Simulation summary

non-crystalline Ga2O3, Ga atom (with a share of the trapped electrons; neighbours O at 1.89, 1.90 and 1.90 Å; nearest metal Ga at 2.45 Å; 1.54 Å from the defect) at an O vacancy holding one H (charge -1; as H on metal; the missing O was bonded to 3 Ga; nearest metals Ga at 1.5 Å, Ga at 1.7 Å, Ga at 2.0 Å, Ga at 3.1 Å and Ga at 3.3 Å) / LAK ΔSCF on r²SCAN geometries (remark: not checked against measurements; a learned potential made the glass; metals trap two of the electrons; without the cell's charged background, about 0.2 eV higher per unit of positive charge) / Ga 2p chemical shift in binding energy, referenced to the average of all Ga sites in the defect-free film: -0.81 eV
amorphous In-Ga-Zn oxide (In:Ga:Zn = 1:3:6), O atom (bonded to 3 Ga; 3.09 Å from the defect) at an O vacancy holding one H (charge -1; as H on metal; the missing O was bonded to 1 Ga and 3 Zn; nearest metals Zn at 1.9 Å, Zn at 2.0 Å, Ga at 2.1 Å, Zn at 2.7 Å and Ga at 2.8 Å) / DFT-r2SCAN (remark: such values missed their lab check; a learned potential made the glass; metals trap two of the electrons, and in HSE06 such forms are almost never as stable as charge +1) / ¹⁷O NMR quadrupolar coupling parameter C_Q: 5.08 MHz / electric field gradient asymmetry parameter: 0.21
dissociation of adsorbed SiH2F2 into adsorbed SiH2F and F on the Si/Ti-terminated Ti5Si3(0001) surface / rev-vdW-DF2 (remark: this method missed its lab check; the program warned about an electronic state; the barrier may be too low, as DFT didn't follow the whole path) / barrier height from the adsorbed reactant to the transition state: 0.28 eV / ETS − E(gas-phase reactant): -2.07 eV
dissociation of adsorbed Al(CH3)Cl2 into adsorbed Al(CH3)Cl and Cl on the Al/Ru-terminated RuAl(110) surface / rev-vdW-DF2 (remark: this method missed its lab check) / barrier height from the adsorbed reactant to the transition state: 0.12 eV / ETS − E(gas-phase reactant): -2.01 eV
zinc-blende gallium monophosphide, palladium-for-gallium substitution, M_tot = 2 μ_B at q = +1, M_tot = 3 μ_B at q = 0 / DFT-HSE06 (remark: the spin is unsure; such values missed their lab check) / spectral width of the emission at T = 0 K (e⁻ capture, initial q = +1): 0.13 eV
wurtzite cadmium monosulfide (P6_3mc, no. 186), interstitial palladium / DFT-HSE06 (remark: a lower state may be missing; this method missed its lab check on levels) / ZPL (e⁻ capture at q = +1): 1.38 eV / lattice relaxation energy for electron capture by the +1 charge state: 0.44 eV / mean energy of the phonons coupled to electron capture by a center of charge +1: 26 meV / lower bound on the HR factor for electron capture at charge +1: 17.0 / classical electron capture barrier for charge state +1: 0.51 eV / PL peak position for radiative electron capture by the +1 charge state: 0.94 eV
disilicon dinitride oxide (Si2N2O) (Cmc2_1, no. 36), titanium-for-silicon substitution, M_tot = 0 μ_B at q = 0, M_tot = 1 μ_B at q = -1 / r²SCAN + one-dimensional multiphonon theory with HSE06 coupling (remark: such values missed their lab check badly, and real capture can be far faster) / direct NMP electron capture cross section, 300 K, charge state 0: 6.5e-19 cm²
amorphous Si52N56H16 (a model of Si-rich SiN:H at 13 at.% H concentration), reaction Si-H + HCl → Si-Cl + H2 of one molecule with one Si-H bond, 1.48 Å bond taken as typical, attacked Si (1 H, 2 N, 1 Si), leaving H (1 Si) / r²SCAN+rVV10 (remark: this method missed its lab check on reaction energies; the glass is a bond-switching model) / net reaction energy (zero at infinitely separated molecule and glass, byproduct evolved as free gas, exothermic negative): -0.35 eV
the gas-phase protolysis InF3 + (CH3)3CNH2 → In((CH3)3CNH)F2 + HF / ωB97X-D3(BJ) / ΔSr(T = 298 K, P = 1 bar): -16.5 J/(mol K) / ZPE contribution to the enthalpy of reaction: -8.0 kJ/mol
monoclinic hafnium(IV) oxide (P2_1/c, no. 14), complex of a tantalum-for-hafnium substitution and a barium-for-hafnium substitution, charge -2, spin 1/2, about C1 symmetry, nucleus: Ba with 7 O at 2.36 to 2.59 Å, part of the defect, 3.35 Å from the atom with the most spin / PBEsol on HSE06 geometries / net unpaired spin inside the atomic Voronoi polyhedron: 0.002 electrons
amorphous In-Ga-O with In:Ga = 1:5, Ga atom (bonded to 4 O; 3.87 Å from the defect) at interstitial H (charge -1; as H on metal; nearest metals Ga at 1.6 Å, Ga at 1.9 Å, Ga at 2.6 Å, Ga at 2.9 Å and Ga at 3.0 Å) / DFT-r2SCAN (remark: not checked against measurements; a learned potential made the glass; usually not the lowest form at this charge; without the cell's charged background, about 0.2 eV higher per unit of positive charge; with the core hole its sign may differ) / initial-state Ga 1s core-level binding energy shift relative to the Ga average in the defect-free film: -0.13 eV / Ga 1s binding energy shift in the initial-state approximation, relative to the same atom without the defect: -0.31 eV
m-zirconium(IV) oxide, nitrogen-for-oxygen substitution, O site in a shell of 3 Zr, mean radius 2.09 Å, charge states +1 and 0 with net moments of 0 μB and 1 μB respectively / DFT-HSE06 (remark: one charge is never the lowest (negative U); a lower electronic state was found; one vibration describes it poorly; from an extrapolated curve; such values missed their lab check) / Huang–Rhys factor S for relaxation in charge state 0 from the geometry of charge state +1: 92
SiH2Cl2 on the AlN(10-10) surface, terminated by F on the outermost Al and H on the outermost N, one per atom, molecular adsorption, coverage 1.08 nm⁻² / HSE06-D3//r²SCAN+rVV10 (remark: not checked against measurements; at best metastable, as a reacted form is lower in r2SCAN+rVV10) / E_slab+ads − E_slab − E_ads,free: -0.56 eV
wurtzite gallium mononitride (P6_3mc, no. 186), interstitial tungsten, charge +1, spin 1/2, about Cs symmetry, nucleus: Ga with 2 N at 1.87 to 1.89 Å and 1 W at 2.34 Å, 2.34 Å from the atom with the most spin, mean of 2 alike / PBEsol on HSE06 geometries (remark: the isotropic part lacks core polarization) / ⁶⁹Ga isotropic hyperfine coupling: 110 MHz / ⁶⁹Ga anisotropic hyperfine parameter b (A∥ = a + 2b): 14.1 MHz
gallium monoarsenide (GaAs) (F-43m, no. 216), As substituting for Ga at the As core of a pure-edge Lomer dislocation, Burgers vector 1/2⟨110⟩, line along ⟨110⟩, glide plane (001), core structure: 5/7 ring, one defect per 16.0 Å of line / HSE06 on r²SCAN geometries (remark: the same calculation in r2SCAN missed its lab check in Si; the crystal between the cell's cores is strongly sheared) / defect–dislocation interaction energy at defect charge q = 0, with attraction counted as positive: 1.05 eV
bare cubic TaN(100), distorted, surface Ta atom (bonded to 5 N and H; 0.7 Å below the adsorbate-free surface's top heavy atom) beside intact adsorbed Sn(NMe2)4, coverage 0.65 per nm² / RPBE ΔSCF on r²SCAN+rVV10 geometries (remark: its lab check passed, but had no case like this; the thin slab distorts; the surface is metastable, as it has a lower form; the slab is probably too thin, so it may be 0.4 eV off; its calibration, in a metal, may not carry over; at best metastable, as a reacted form is lower) / Ta 4f7/2 core-level binding energy relative to EF (calibrated against one experimental peak): 23.63 eV
substitutional nitrogen (N_O) with additional hydrogen near the a-HfO2/a-In3GaZn2O8 heterointerface, in the amorphous In3GaZn2O8, 2.6 Å away from interface 1 / DFT-HSE06 (remark: one site in one model; shallow levels aren't counted; the passivant doesn't stay bonded at the defect; a nearby site is lower; a lower state of another sort isn't counted; includes a wider rearrangement of the stack; a more oxidized form may be more stable) / thermodynamically stable charge state with EF at the valence band maximum of amorphous In3GaZn2O8: 6 e / stable charge q with the Fermi energy at the amorphous In3GaZn2O8 conduction-band edge: 0.00 e
thermal ALD of CoSi on Co/Si-terminated CoSi(100) from Co(tmeda)Cl2, then SiH3CH3, doses: 10 Pa for 2 s then 100 Pa for 10 s, with 5 s purges, tmeda: tetramethylethylenediamine / a mean-field microkinetic model on r²SCAN+rVV10//rev-vdW-DF2 (worse than guessing on published processes) (remark: this model missed its lab check; growth from the precursor alone may be false; the precursor already loosens a ligand as it lands; the model has no sink for the precursor's carbon, so any that stays limits growth; some by-products' volatility is assumed; the slab's lower magnetic state isn't used; no growth of CoSi, with solid SiC favoured; that may be false, as this functional puts deposition too far uphill) / net Co deposition per ALD cycle at 400 °C: 0.00 atoms/nm² / net Si deposition per ALD cycle at 400 °C: 0.010 atoms/nm²
α-In2Se3-type monolayer of Al2SeTe2 (Se-Al-Te-Al-Te from the bottom), polar initial geometry, 4-coordinated metal lower and 6-coordinated metal upper, then relaxed / DFT-PBEsol (remark: not checked against measurements; rough, as the gap is nearly or fully closed; another form is lower than the polar one) / absolute VBM position (referenced to the vacuum above): -5.229 eV / EC − E_vac,top: -5.087 eV
tetragonal (P42/nmc) Hf0.25Zr0.75O2 with Ti on 3.12% of the cation sites, stress-free, one quasi-random Zr24Hf7TiO64 cell / DFT-PBEsol (remark: not checked against measurements) / shortest axis of the pseudocubic unit cell: 5.059 Å / median of the three pseudocubic lattice parameters: 5.059 Å / longest edge of the pseudocubic cell: 5.175 Å
bare Ge(100) slab with p(2×2) dimer buckling, surface Ge atom (bonded to 2 Ge, and to N of the adsorbate; 0.7 Å below the adsorbate-free surface's top heavy atom) beside reacted NH (inserted into a surface Ge-Ge bond), θ = 0.78 nm⁻² / r²SCAN on r²SCAN+rVV10 geometries (remark: other products may be lower; less sure, as electrons probably drifted into a level that the hole pulls down) / final-state partial charge on Ge from Bader analysis, including the charge of the core hole: 0.43 e
(0001)-oriented hexagonal La2O3 with a hydroxylated surface carrying 10.0 OH sites per nm², C atom (in CH3AlCl; bonded to 3 H and Al) of the adsorbed product of the step O-H* + AlMe2Cl → O-AlMeCl* + CH4, θ = 0.83 nm⁻² / HSE06 ΔSCF on r²SCAN+rVV10 geometries (remark: not checked against measurements; one of several forms of this termination; the surface is metastable, as it has a lower form; the product may have lower forms; a little less sure, as it converged slowly) / C 1s XPS chemical shift vs. gas-phase Al(CH3)2Cl (its C bonded to 3 H and Al): -2.35 eV
gaseous Si(GeH3)(OMe)3, name: (germyl)trimethoxysilane / binary-encounter-Bethe (BEB) theory on G0W0 levels//ωB97X-D3(BJ) (remark: not checked against measurements) / total ionisation cross section σ_ion for 70 eV electrons: 21.6 Å² / total ionisation cross section σ_ion for 100 eV electrons: 21.1 Å² / total ionisation cross section σ_ion for 200 eV electrons: 16.9 Å² / total ionisation cross section σ_ion for 500 eV electrons: 9.99 Å² / total ionisation cross section σ_ion for 1000 eV electrons: 6.07 Å²
W(NtBu)2(NMe2)2 adsorbed on chlorinated rutile TiO2(110), with 2.6 terminal Cl and 2.6 bridging Cl per nm², molecular adsorption, coverage 0.44 nm⁻² / r²SCAN+rVV10 (remark: the gap nearly closes, so it's sensitive to the cell and method) / minimum nonbonded H(ads)···Ti(surf) distance: 3.05 Å / maximum change in W–N bond length upon adsorption: 0.013 Å